First-principles data

crystal & case & method & remark & result \\
\hline
amorphous In-Ga-Zn oxide (In:Ga:Zn = 3:1:1) & In atom (with a share of the trapped electrons; neighbours O at 2.13, 2.19, 2.19 and 2.22 Å; nearest metal In at 3.01 Å; 1.68 Å from the defect) at an O vacancy (charge 0; the missing O was bonded to 3 In; nearest metals In at 1.7 Å, In at 1.9 Å, In at 2.0 Å, In at 3.6 Å and Zn at 3.7 Å) & r2SCAN & such values missed their lab check, which had only other elements; a learned potential made the glass & quadrupole coupling C_Q of ¹¹⁵In -173 MHz; field-gradient asymmetry η 0.27 \\
amorphous In-Zn mixed oxide with a molar In-to-Zn ratio of 2:1 & In atom (bonded to 5 O; to 6 O without the defect; 2.74 Å from the defect) at an O vacancy holding one H (charge +1; as H on metal; the missing O was bonded to 4 In and 1 Zn; nearest metals Zn at 2.1 Å, In at 2.3 Å, In at 2.3 Å, In at 2.5 Å and In at 2.7 Å) & HSE06 on r2SCAN geometries & such values missed their lab check, which had only other elements; a learned potential made the glass & quadrupole coupling C_Q of ¹¹⁵In 254 MHz \\